Simulation summary

DFT-PBEsol predicts that tetragonal InAuNi$_2$ [P4/mmm] has a minimum optical phonon frequency ω$_{min}$ at the Γ point (imaginary modes negative) of 101.5 1/cm. HISS predicts that tetragonal PbCaSeS [P4mm] has an average volume per atom of 26.4 Å³ per atom. DFT-HSE06 gives monoclinic Ag$_5$LaSe$_4$ [C2/m] a theoretical lowest direct band-gap energy E$_{dir}$ of 0.577 eV. OFR2 predicts that CrPdP [P-62m] (spins up-up-down) has an electronic DOS in a window of about ±0.2 eV centered on the Fermi energy of 0.630 states/eV per atom, a spin polarization around the Fermi energy of -7.81 %, a highest spin magnetic moment among all atomic sites of 3.137 Bohr magnetons and an E − E(FM start) of 184.1 meV per Cr atom. DFT-PBEsol gives rhombohedral Ga$_2$B$_2$N$_3$Sb [R3m] an average volume per atom of 11.7 Å³ per atom. BEEF-vdW gives rhombohedral SnZn$_4$Mn [R3m] (on the lattice of MnCu4Sn) a total magnetic moment per atom of 0.00 μ_B/atom. PET-OMat-S (machine-learned potential) predicts that tetragonal In$_3$ZnCo$_4$ [P4/mmm] has a Voigt–Reuss–Hill shear modulus of 56.10 GPa, a modulus of elasticity (Hill average) of 147.3 GPa, a C$_{11}$ of 170.9 GPa, a C$_{12}$ of 111.2 GPa, a C$_{13}$ of 109.4 GPa and a C$_{33}$ of 176.3 GPa. DFT-PBEsol gives trigonal Cd$_5$MgSe$_2$Te$_4$ [P3m1] a harmonic mean of the directional hole effective masses of 0.206 mₑ. DFT-r2SCAN predicts that orthorhombic AlZnBa$_2$ [Imm2] (-0.75% biaxial strain in the (100) plane) has a lattice parameter a of 4.080 Å, a b of 5.738 Å, a lattice constant c of 11.03 Å, a calculated density of 4.719 g/cc and an average nearest-neighbor distance ⟨d$_{NN}$⟩ of 3.032 Å. M11-L gives trigonal silicon carbide [P3m1] an effective mass of electrons of 0.41 mₑ. Measurements on SiC (alpha, wurtzite, P63mc) find an electron mass of 0.6 m_e (300 K). DFT-PBEsol predicts that orthorhombic BiMg$_2$KCsSb [Aem2] has an average volume per atom of 34.8 Å³ per atom. SevenNet-0 (machine-learned potential) gives tetragonal NbHfPb$_2$O$_6$ [I4mm] an E$_f$ of -2.25 eV atom⁻¹. PET-MAD-S 1.6 (machine-learned potential) predicts that triclinic ZnAg$_2$GeSe$_2$Te$_2$ [P1] has an average volume per atom of 28.1 Å³ per atom. DFT-r2SCAN gives monoclinic Ni$_8$RhTa$_2$ [C2/m] a calculated density of 11.82 g/cc, an average nearest-neighbor distance ⟨d$_{NN}$⟩ of 2.494 Å, a lattice parameter a of 13.17 Å, a b of 3.626 Å, a lattice constant c of 5.673 Å and a cell angle beta (conventional cell) of 104.2 °. DFT-r2SCAN gives Cr7S8 [C2/m] (remark: not the ground state) an electronic DOS in a window of about ±0.4 eV centered on the Fermi energy of 0.448 states/eV per atom, a spin polarization around the Fermi energy of 11.73 % and a highest spin magnetic moment among all atomic sites of 3.011 Bohr magnetons. PET-OMAD-S (machine-learned potential) gives tetragonal Ag$_3$Hg$_4$ [I4/mmm] an E$_f$ of 0.02 eV atom⁻¹. As measured, Ag3Hg4 (phase not stated) has a formation enthalpy of -0.7 kcal/mol, or -0.0043 eV/atom. DFT-HSE06 gives orthorhombic CuZn$_5$SiO$_8$ [Immm] a highest spin magnetic moment among all atomic sites of 0.720 Bohr magnetons. DFT-PBEsol predicts that monoclinic Ta$_2$Mg$_2$O$_7$ [C2/m] has a harmonic mean of the directional hole effective masses of 1.586 mₑ and a median optical excitation energy of 8.375 eV. TPSS predicts that tetragonal ZnIr$_2$Fe [P4/mmm] (+2% biaxial strain in the (001) plane) has a total magnetic moment per atom of 0.00 μ_B/atom. r2SCAN+D3(BJ) gives monoclinic PtZrSe$_3$Te [Cm] (at 1 GPa) an electronic DOS in a window of about ±0.2 eV centered on the Fermi energy of 0.205 states/eV per atom. PET-OMat-S (machine-learned potential) gives cubic BiTiO$_3$ [Pm$\bar{3}$m] a speed of sound (longitudinal, polycrystalline) of 5.618 km s⁻¹, a S-wave velocity of the polycrystalline material of 2.667 km s⁻¹ and an elastic Debye temperature θ$_D$ of 385.2 K. rev-vdW-DF2 gives orthorhombic carbon tetraiodide [Fdd2] an effective mass of electrons of 0.53 mₑ. DFT-r2SCAN predicts that Hf2CS MAX phase [P63/mmc] has a C$_{33}$ of 356.7 GPa, a C$_{44}$ of 153.0 GPa, an isotropic Poisson ratio (VRH) of 0.211, a speed of sound (longitudinal, polycrystalline) of 5.699 km s⁻¹, a S-wave velocity of the polycrystalline material of 3.449 km s⁻¹ and an elastic Debye temperature θ$_D$ of 462.5 K. rVV10 predicts that monoclinic ordered InSe$_{1.25}$S$_{0.75}$ [Cm] (Cm order with 44% unlike pairs) has an E$_f$ of -0.40 eV atom⁻¹.